Computed values

We ran r²SCAN+rVV10 with HSE06 band edges on Fm-3m K2Se(110) grown on Fm-3m BaO(100), lattice match 2 and found that its valence-band edge of the film above that of the substrate is 0.0844 eV and its conduction-band edge of the film above that of the substrate is -0.182 eV.
We ran r²SCAN+rVV10 with HSE06 band edges on R-3m SrCN2(11-20) on I41/a CaWO4(112) and found that its valence-band edge of the film above that of the substrate is 2.58 eV and its conduction-band edge of the film above that of the substrate is 1.40 eV.
We ran r²SCAN+rVV10 with HSE06 band edges on R-3m RbNdS2(0001) on P63mc CdSe(10-10) (remark: 4f levels left out) and found that its valence-band edge of the film above that of the substrate is 1.56 eV and its conduction-band edge of the film above that of the substrate is 3.18 eV.
When P-42m AgIn5Se8(001) grown on F-43m GaAs(100), lattice match 2 is calculated with r²SCAN+rVV10 with HSE06 band edges, the valence-band edge of the film above that of the substrate is -1.61 eV and the conduction-band edge of the film above that of the substrate is -1.73 eV.
When P-3m1 HfS2(0001) grown on Pnnm FeP2(010) is calculated with r²SCAN+rVV10 with HSE06 band edges, the valence-band edge of the film above that of the substrate is -0.274 eV and the conduction-band edge of the film above that of the substrate is -0.0418 eV.
We ran r²SCAN+rVV10 with HSE06 band edges on C2/c MgGeO3(010) on F-43m ZnSe(110) and found that its valence-band edge of the film above that of the substrate is -2.26 eV and its conduction-band edge of the film above that of the substrate is -0.0189 eV.
We ran r²SCAN+rVV10 with HSE06 band edges on I4/mcm AgAuF4(100) on I-42m Cu2CdSnS4(001) and found that its valence-band edge of the film above that of the substrate is -1.28 eV and its conduction-band edge of the film above that of the substrate is -0.0509 eV.
We ran r²SCAN+rVV10 with HSE06 band edges on Fdd2 Ba3P4(010) grown on Pmc2_1 InGaN2(100) [wurtzite (11-20)], lattice match 2 and found that its valence-band edge of the film above that of the substrate is 0.978 eV and its conduction-band edge of the film above that of the substrate is 0.454 eV.
We ran r²SCAN+rVV10 with HSE06 band edges on Immm CsO(011) on Fddd InOF(100) and found that its valence-band edge of the film above that of the substrate is 3.23 eV and its conduction-band edge of the film above that of the substrate is 3.31 eV.
We ran r²SCAN+rVV10 with HSE06 band edges on Pnma BaCu2Se2(101) grown on Pnma BiF3(100) and found that its valence-band edge of the film above that of the substrate is 4.26 eV.
When Cmc2_1 HfGeTe4(010) grown on Pnma Bi2S3(100) is calculated with r²SCAN+rVV10 with HSE06 band edges, the valence-band edge of the film above that of the substrate is 1.25 eV and the conduction-band edge of the film above that of the substrate is 0.271 eV.
We ran r²SCAN+rVV10 with HSE06 band edges on F-43m BeS(110) grown on I222 Ag2BaSnS4(001) and found that its valence-band edge of the film above that of the substrate is -1.53 eV and its conduction-band edge of the film above that of the substrate is 1.23 eV.